We ran transition-state theory on rev-vdW-DF2//r2SCAN+rVV10 on the reaction NH3(g) → NH2* + H* (dissociative adsorption; NH2 goes to the Ga atom and H to the N atom) at two bonded surface atoms (bare Ga and bare N) on Al-substituted bare GaN(10-10) (single Al, nearest same-type top-layer site not bonded to the reaction site) (surface cell area 1.32 nm²) (remark: r2SCAN+rVV10 missed its lab check on barriers; a higher saddle may lie on the way; the adsorbed state is at another site) and found that its log10 of the rate constant of crossing the barrier in s⁻¹ (from the adsorbed state, 700 °C) is 7.6, its log10 of the rate constant of crossing the barrier in s⁻¹ (from the adsorbed state, 900 °C) is 8.6 and its log10 of the rate constant of crossing the barrier in s⁻¹ (from the adsorbed state, 1100 °C) is 9.3.
We ran transition-state theory on HSE06-D3(BJ)//r2SCAN+rVV10 on the reaction Ge (second layer) + Si (top layer) → Ge (top layer) + Si (second layer) (direct exchange between the top two layers; the two bonded atoms swap places directly, with no adatom or vacancy to help) on clean Si(001)-2×1 at an in-plane strain of −1.5% (surface cell area 2.29 nm²) (remark: not checked against measurements; a bare dimer is flat rather than buckled in some state; its electronic state is in doubt) and found that its log10 of the rate constant of crossing the barrier in s⁻¹ (400 °C) is 1.6, its log10 of the rate constant of crossing the barrier in s⁻¹ (600 °C) is 4.3, its log10 of the rate constant of crossing the barrier in s⁻¹ (800 °C) is 6.0 and its log10 of the rate constant of crossing the barrier in s⁻¹ (1000 °C) is 7.2.
When the reaction Si2H5* + H* → SiH2* + SiH4(g) (elimination from an adsorbed fragment; the group's SiH3 leaves with the other site's H) at two neighbouring rebonded atoms at a step's foot (Si-Si2H5 and Si-H) on otherwise H-covered Si(001)-(2×1) with SB steps (rebonded) (surface cell area 4.73 nm²) is calculated with transition-state theory on HSE06-D3(BJ)//r2SCAN+rVV10 with a CCSD(T) cluster correction (remark: not checked against measurements), the log10 of the rate constant of crossing the barrier in s⁻¹ (400 °C) is -9.8, the log10 of the rate constant of crossing the barrier in s⁻¹ (600 °C) is -4.9, the log10 of the rate constant of crossing the barrier in s⁻¹ (800 °C) is -1.8 and the log10 of the rate constant of crossing the barrier in s⁻¹ (1000 °C) is 0.4.
When the reaction H* + H* → H2(g) (recombinative desorption) at neighbouring atoms of two dimers in one row (Si-H and Si-H) on otherwise clean Si(001)-2×1 with one Sb atom as the first atom's dimer partner (surface cell area 2.36 nm²) is calculated with transition-state theory on RPBE//r2SCAN+rVV10 (remark: r2SCAN+rVV10 missed its lab check on barriers; a bare dimer is flat rather than buckled in some state), the log10 of the rate constant of crossing the barrier in s⁻¹ (400 °C) is -1.2, the log10 of the rate constant of crossing the barrier in s⁻¹ (600 °C) is 2.3, the log10 of the rate constant of crossing the barrier in s⁻¹ (800 °C) is 4.5 and the log10 of the rate constant of crossing the barrier in s⁻¹ (1000 °C) is 6.1.
When the reaction O-ZrCl3* + H2O → O-ZrCl2(OH)* + HCl (co-reactant's ligand exchange; following O-H* + ZrCl4 → O-ZrCl3* + HCl; the grafted Zr is bonded to one O and one OH of the surface) on α-cristobalite SiO2(101) with 4.9 single Si-OH groups per nm² (surface cell area 1.63 nm²) is calculated with transition-state theory on RPBE//r2SCAN+rVV10 (remark: r2SCAN+rVV10 missed its lab check on barriers; the products lie above the transition state), the log10 of the rate constant of crossing the barrier in s⁻¹ (from the adsorbed state, 400 °C) is 8.3.
We ran transition-state theory on r2SCAN+rVV10 on the reaction Ge (adatom) + Ga (top layer) → Ge (top layer) + Ga (adatom) (an adatom's exchange into the top layer) on clean GaN(10-10) surface (surface cell area 1.32 nm²) (remark: not checked against measurements) and found that its log10 of the rate constant of crossing the barrier in s⁻¹ (700 °C) is 6.4, its log10 of the rate constant of crossing the barrier in s⁻¹ (900 °C) is 7.4 and its log10 of the rate constant of crossing the barrier in s⁻¹ (1100 °C) is 8.2.
We ran transition-state theory on RPBE//r2SCAN+rVV10 on the reaction O-H* + O-MoF5* → (O)2MoF4* + HF (later ligand exchange; following O-H* + MoF6 → O-MoF5* + HF; the grafted Mo is bonded to one O and one OH of the surface) on amorphous InGaZnO4 with 6.9 OH groups per square nanometer (surface cell area 1.16 nm²) (remark: r2SCAN+rVV10 missed its lab check on barriers; one patch of a glass that a learned potential made) and found that its log10 of the rate constant of crossing the barrier in s⁻¹ (100 °C) is 3.9, its log10 of the rate constant of crossing the barrier in s⁻¹ (200 °C) is 5.8, its log10 of the rate constant of crossing the barrier in s⁻¹ (300 °C) is 7.1 and its log10 of the rate constant of crossing the barrier in s⁻¹ (400 °C) is 8.0.
When the reaction SiH3* + H* → SiH2* + H2(g) (elimination from an adsorbed fragment; the group's H leaves with the other site's H) at an atom of a step's edge and the lower terrace's nearest (Si-SiH3 and C-H) on stepped (000-1) surface of 4H-SiC (bilayer step height), all other surface sites capped by H (surface cell area 2.62 nm²) is calculated with transition-state theory on rev-vdW-DF2//r2SCAN+rVV10 (remark: not checked against measurements), the log10 of the rate constant of crossing the barrier in s⁻¹ (1100 °C) is 2.0, the log10 of the rate constant of crossing the barrier in s⁻¹ (1350 °C) is 3.6 and the log10 of the rate constant of crossing the barrier in s⁻¹ (1600 °C) is 4.9.
We ran transition-state theory on HSE06-D3(BJ)//r2SCAN+rVV10 on the reaction OH* + EtSH → SEt* + H2O (surface group's replacement) on anatase TiO2(001) with a terminal hydroxyl coverage of 4.7 OH/nm² (surface cell area 1.28 nm²) (remark: not checked against measurements; the barrier may be largely the molecule's release from another site; the products lie above the transition state) and found that its log10 of the rate constant of crossing the barrier in s⁻¹ (from the adsorbed state, 300 °C) is 5.0 and its log10 of the rate constant of crossing the barrier in s⁻¹ (from the adsorbed state, 400 °C) is 6.1.
When the reaction In (second layer) + Ge (top layer) → In (top layer) + Ge (second layer) (direct exchange between the top two layers; the two bonded atoms swap places directly, with no adatom or vacancy to help) on bare Ge(001)-2×1 surface (surface cell area 2.56 nm²) is calculated with transition-state theory on r2SCAN+rVV10 (remark: not checked against measurements), the log10 of the rate constant of crossing the barrier in s⁻¹ (from an intermediate, 300 °C) is 5.7, the log10 of the rate constant of crossing the barrier in s⁻¹ (from an intermediate, 400 °C) is 6.8 and the log10 of the rate constant of crossing the barrier in s⁻¹ (from an intermediate, 500 °C) is 7.6.
We ran transition-state theory on RPBE//r2SCAN+rVV10 on the etch step *NbO + *F → NbOF(g) (the Nb is an adatom, and takes F from the terrace) on Nb(110) with 7.3 F per nm² on its terrace (1.23 nm² cell) (remark: not checked against measurements; its electronic state is in doubt; the products lie above the transition state) and found that its log10 of the rate constant of crossing the barrier in s⁻¹ (25 °C) is 8.3, its log10 of the rate constant of crossing the barrier in s⁻¹ (250 °C) is 10.4 and its log10 of the rate constant of crossing the barrier in s⁻¹ (600 °C) is 11.5.
When the reaction O-H* + MoO2Cl2 → O-MoO2Cl* + HCl (first ligand exchange) on hydroxylated β-Ga2O3(010) surface (5.8 terminal OH nm⁻², 5.8 bridging OH nm⁻²) (surface cell area 1.37 nm²) is calculated with transition-state theory on r2SCAN+rVV10 (remark: this method missed its lab check on barriers; a higher saddle may lie on the way), the log10 of the rate constant of crossing the barrier in s⁻¹ (from the adsorbed state, 100 °C) is 1.7, the log10 of the rate constant of crossing the barrier in s⁻¹ (from the adsorbed state, 200 °C) is 4.0, the log10 of the rate constant of crossing the barrier in s⁻¹ (from the adsorbed state, 300 °C) is 5.5 and the log10 of the rate constant of crossing the barrier in s⁻¹ (from the adsorbed state, 400 °C) is 6.6.
We ran transition-state theory on r2SCAN+rVV10 on the etch step *IrF3 + *F → IrF4(g) (the Ir is an adatom, and takes F from the terrace) on Ir(111) with a terrace F coverage of 3.9 nm⁻² (surface unit cell of 1.02 nm²) (remark: not checked against measurements; a higher saddle may lie on the way; a structure isn't fully relaxed; the products lie above the transition state) and found that its log10 of the rate constant of crossing the barrier in s⁻¹ (25 °C) is -0.5, its log10 of the rate constant of crossing the barrier in s⁻¹ (250 °C) is 5.1 and its log10 of the rate constant of crossing the barrier in s⁻¹ (600 °C) is 8.0.
When the reaction N-H* + SiH2Cl2 → N-SiH2Cl* + HCl (first ligand exchange) on β-Si3N4(0001) with mixed NH2 (6.0 per nm²) and NH (6.0 per nm²) termination (surface cell area 1.50 nm²) is calculated with transition-state theory on HSE06-D3(BJ)//r2SCAN+rVV10 (remark: r2SCAN+rVV10 missed its lab check on barriers; the products lie above the transition state; the saddle may be that of another motion), the log10 of the rate constant of crossing the barrier in s⁻¹ (from the adsorbed state, 300 °C) is 9.6 and the log10 of the rate constant of crossing the barrier in s⁻¹ (from the adsorbed state, 400 °C) is 10.0.
We ran transition-state theory on HSE06-D3(BJ)//r2SCAN+rVV10 on the etch step *Ga + *OH + HBr(g) → *Ga-Br + H2O(g) (HBr turning OH into H2O) on (10-10) surface of GaN with one OH bonded to each outermost gallium atom and one H to each outermost nitrogen atom (0.99 nm² supercell) (remark: not checked against measurements; a higher saddle may lie on the way; the saddle covers only a later part of the step) and found that its log10 of the rate constant of crossing the barrier in s⁻¹ (from the start of the path, 25 °C) is 6.7, its log10 of the rate constant of crossing the barrier in s⁻¹ (from the start of the path, 250 °C) is 9.3 and its log10 of the rate constant of crossing the barrier in s⁻¹ (from the start of the path, 600 °C) is 10.7.
We ran transition-state theory on r2SCAN+rVV10 on the reaction O-Hf(NEtMe)3* + H2O → O-Hf(NEtMe)2(OH)* + HNEtMe (co-reactant's ligand exchange; following O-H* + Hf(NEtMe)4 → O-Hf(NEtMe)3* + HNEtMe; the grafted Hf is bonded to two O and one OH of the surface) on hydroxylated (001) surface of monoclinic HfO2, bearing 7.6 bridging OH groups per square nanometre (surface cell area 1.06 nm²) (remark: this method missed its lab check on barriers; a higher saddle may lie on the way; the barrier may be largely the molecule's release from another site) and found that its log10 of the rate constant of crossing the barrier in s⁻¹ (from the adsorbed state, 400 °C) is 6.6.
We ran transition-state theory on r2SCAN+rVV10 on the reaction Cl* + H* → HCl(g) (recombinative desorption) at the two atoms of one dimer (Ge-Cl and Ge-H) on otherwise clean Ge(001)-2×1 (2.56 nm² cell) (remark: this method missed its lab check on barriers; the products lie above the transition state) and found that its log10 of the rate constant of crossing the barrier in s⁻¹ (300 °C) is -0.9, its log10 of the rate constant of crossing the barrier in s⁻¹ (400 °C) is 1.2 and its log10 of the rate constant of crossing the barrier in s⁻¹ (500 °C) is 2.8.
We ran transition-state theory on r2SCAN+rVV10 on the reaction H* + H* → H2(g) (recombinative desorption) at neighbouring atoms of two dimers in one row (Si-H and Si-H) on otherwise clean 2×1 surface of fully strained Si0.75Ge0.25(001) on Si, in-plane strain −1.0% (surface cell area 2.36 nm²) (remark: this method missed its lab check on barriers; one random arrangement of the alloy) and found that its log10 of the rate constant of crossing the barrier in s⁻¹ (400 °C) is -0.9, its log10 of the rate constant of crossing the barrier in s⁻¹ (600 °C) is 2.3, its log10 of the rate constant of crossing the barrier in s⁻¹ (800 °C) is 4.4 and its log10 of the rate constant of crossing the barrier in s⁻¹ (1000 °C) is 5.8.
When the etch step *PtCl2 + *Cl → PtCl3(g) (the Pt is an adatom, and takes Cl from the terrace) on Pt(111) with 0.9 Cl per nm² on its terrace (1.07 nm² cell) is calculated with transition-state theory on RPBE//r2SCAN+rVV10 (remark: not checked against measurements; a higher saddle may lie on the way; its electronic state is in doubt; the products lie above the transition state), the log10 of the rate constant of crossing the barrier in s⁻¹ (25 °C) is 6.0, the log10 of the rate constant of crossing the barrier in s⁻¹ (250 °C) is 8.9 and the log10 of the rate constant of crossing the barrier in s⁻¹ (600 °C) is 10.4.
When the reaction H* + H* → H2(g) (recombinative desorption) at neighbouring atoms of two dimers in one row (Si-H and Si-H) on otherwise clean silicon (001) surface with 2×1 periodicity and a single tin atom immediately below the reaction site (surface cell area 2.36 nm²) is calculated with transition-state theory on HSE06-D3(BJ)//r2SCAN+rVV10 (remark: r2SCAN+rVV10 missed its lab check on barriers), the log10 of the rate constant of crossing the barrier in s⁻¹ (400 °C) is -0.6, the log10 of the rate constant of crossing the barrier in s⁻¹ (600 °C) is 2.6, the log10 of the rate constant of crossing the barrier in s⁻¹ (800 °C) is 4.7 and the log10 of the rate constant of crossing the barrier in s⁻¹ (1000 °C) is 6.1.
When the reaction P (adatom) + Si (top layer) → P (top layer) + Si (adatom) (an adatom's exchange into the top layer) on clean (2×1)-reconstructed Si0.75Ge0.25(001) under −1.0% epitaxial strain, matched to Si (surface cell area 2.36 nm²) is calculated with transition-state theory on rev-vdW-DF2//r2SCAN+rVV10 (remark: not checked against measurements; one random arrangement of the alloy), the log10 of the rate constant of crossing the barrier in s⁻¹ (400 °C) is 6.5, the log10 of the rate constant of crossing the barrier in s⁻¹ (600 °C) is 8.1, the log10 of the rate constant of crossing the barrier in s⁻¹ (800 °C) is 9.1 and the log10 of the rate constant of crossing the barrier in s⁻¹ (1000 °C) is 9.8.
We ran transition-state theory on HSE06-D3(BJ)//r2SCAN+rVV10 on the reaction SiH2Cl2(g) → SiHCl2* + H* (dissociative adsorption) at the two atoms of one dimer (bare Si and bare Si) on clean Si(001)-(2×1) with one top-layer P neighbour that is not bonded to the reaction site, at the nearest like site (surface cell area 2.36 nm²) (remark: r2SCAN+rVV10 missed its lab check on barriers) and found that its log10 of the rate constant of crossing the barrier in s⁻¹ (from the adsorbed state, 800 °C) is 10.2 and its log10 of the rate constant of crossing the barrier in s⁻¹ (from the adsorbed state, 1000 °C) is 10.4.